Compound  System  Theory  Remark  Result
Si(100)-(2×1), with one Cl on each dimer atom  etch step (*Ge)(*Si)SiCl2 + Cl(g) → (*Si)SiCl3 + *Ge• (Cl• breaking the Si-Ge back bond, from the Si side; once the site has reacted with 1 Cl2; Ge in place of one of the site's Si neighbours), 1.18 nm² cell  transition-state theory on rev-vdW-DF2//r2SCAN+rVV10  r2SCAN+rVV10 missed its lab check on barriers; includes the strain of a crowded layer; semilocal DFT tends to lower or remove radicals' barriers  log10 of the rate constant of crossing the barrier in s⁻¹ (from the adsorbed state, 25 °C) 11.5; log10 of the rate constant of crossing the barrier in s⁻¹ (from the adsorbed state, 250 °C) 11.7; log10 of the rate constant of crossing the barrier in s⁻¹ (from the adsorbed state, 600 °C) 11.9
amorphous SiO2 with 4.1 OH per nm²  reaction O-H* + SiH3(NSi2H6) → O-SiH3* + disilazane (first ligand exchange), 1.45 nm² cell  transition-state theory on HSE06-D3(BJ)//r2SCAN+rVV10  r2SCAN+rVV10 missed its lab check on barriers; one patch of a glass that a learned potential made  log10 of the rate constant of crossing the barrier in s⁻¹ (from the adsorbed state, 300 °C) 5.5; log10 of the rate constant of crossing the barrier in s⁻¹ (from the adsorbed state, 400 °C) 6.3
otherwise clean Si(001)-2×1, with its top layer of Ge  reaction SiHCl* → SiCl* + H* (decomposition of an adsorbed fragment; the group's H moves to a surface Ge atom that is bonded to its site) bridging neighbouring atoms of two dimers in one row (Ge and Ge), 2.36 nm² cell  transition-state theory on HSE06-D3(BJ)//r2SCAN+rVV10  r2SCAN+rVV10 missed its lab check on barriers; a state with two lone dangling bonds may have a lower, spin-polarized form  log10 of the rate constant of crossing the barrier in s⁻¹ (from the start of the path, 400 °C) 6.0; log10 of the rate constant of crossing the barrier in s⁻¹ (from the start of the path, 600 °C) 7.7; log10 of the rate constant of crossing the barrier in s⁻¹ (from the start of the path, 800 °C) 8.8; log10 of the rate constant of crossing the barrier in s⁻¹ (from the start of the path, 1000 °C) 9.6